DFT results

formula & space group & case & theory & remark & ε$_{s}$ & measured \\
\hline
HgMgBe$_{2}$Se$_{4}$ & I-4 & - & PBEsol & - & 11 & - \\
HgP$_{2}$ & Pna2$_{1}$ & +1.5% uniaxial deformation along [001] & PBEsol & - & 16 & - \\
LaNbO4 & I41/a & -1.5% uniaxial strain along [001] & PBEsol & - & 19 & unstrained LaNbO4 (C2/c): static permittivity 19.3 (ceramic, at microwave frequency) \\
Al$_{2}$MgSe$_{4}$ & I-42m & -1.5% biaxial strain parallel to (001) & r2SCAN & - & 7 & - \\
calcium zinc oxysulfide & P6$_{3}$mc & -1.5% uniaxial deformation along [11-20] & PBEsol & - & 11 & - \\
MgCa$_{2}$TeO$_{6}$ & C2/m & - & r2SCAN & - & 16 & - \\
Ba2LaNbO6 & R-3 & -0.8% biaxial strain in the (0001) plane & r2SCAN & - & 68 & unstrained BaLa0.5Nb0.5O3 (alloy): static permittivity 45 (ceramic, microwave frequency) \\
RbCsH$_{2}$Cl$_{4}$ & I422 & - & PBEsol & - & 8 & - \\
Li3Cl2At & Imm2 & +2.4% biaxial strain in the (001) plane & PBEsol & - & 6 & - \\
Ta$_{2}$BaK$_{2}$O$_{7}$ & I4/mmm & cell parameters taken from K$_{2}$SrTa$_{2}$O$_{7}$ & r2SCAN+D3(BJ) & - & 28 & - \\
AuAg$_{2}$RbS$_{2}$ & C2/m & +1.6% biaxial strain parallel to (010) & PBEsol & - & 9 & - \\
Cd$_{3}$Mg$_{2}$Te$_{5}$ & I-4m2 & uniaxially strained by +2.4% along [100], zero transverse strain & r2SCAN & - & 9 & - \\
TeSe$_{3}$O$_{12}$ & P2 & [001], [010] shear strain component = +1.5% & PBEsol & doubtful & 14 & - \\
ZnSrC$_{2}$O$_{6}$ & R-3 & - & PBEsol & - & 12 & - \\
Ti$_{3}$ZrN$_{4}$O$_{2}$ & Amm2 & - & r2SCAN+D3(BJ)-ATM & - & 25 & - \\
ZnMg$_{4}$S$_{5}$ & R-3m & - & PBEsol & - & 21 & - \\
tetragonal lanthanum vanadate & - & P = 3 GPa & r2SCAN & - & 11 & - \\
Zn$_{3}$CdMg$_{2}$O$_{6}$ & P3m1 & -1.6% biaxial strain parallel to (10-10) & PBEsol & - & 19 & - \\
SrBaSb$_{2}$O$_{4}$Cl$_{2}$ & Amm2 & - & r2SCAN+D3(BJ)-ATM & - & 11 & - \\
LiAlTe2O8 & C2/m & on the lattice of LiAlSe2O8 & r2SCAN & - & 9 & - \\
Cd$_{2}$BaK$_{2}$O$_{4}$ & C2/m & - & PBEsol & - & 11 & - \\
SiGeO$_{4}$ & I-4 & - & PBEsol & - & 5 & - \\
TiLa$_{2}$MgO$_{6}$ & R-3 & - & PBEsol & - & 55 & La(Mg0.5Ti0.5)O3 (alloy, P21/c): static permittivity 29 (ceramic, at microwave frequency) \\
BiKO$_{2}$ & C2/c & +1% biaxial strain parallel to (010) & r2SCAN & - & 13 & - \\
BeK$_{2}$GeTe$_{4}$ & I-4 & +2% biaxial strain parallel to (001) & PBEsol & - & 15 & - \\
SrN$_{3}$Br & P2$_{1}$/m & - & r2SCAN & - & 9 & - \\
Ge4TeSeS4 & P1 & - & r2SCAN & - & 7 & - \\
In$_2$GaAlP$_4$ & Cm & (100) in-plane biaxial strain of -3.6% & r2SCAN+D4 & - & 11 & - \\
InFrS$_{2}$ & C2/c & - & r2SCAN & - & 9 & - \\
CuScCl4 & I-4 & - & r2SCAN & - & 5 & - \\
magnesium hexafluorostannate & C2/m & - & PBEsol & - & 5 & - \\
WSrBa$_{2}$O$_{6}$ & C2/m & - & r2SCAN & - & 25 & - \\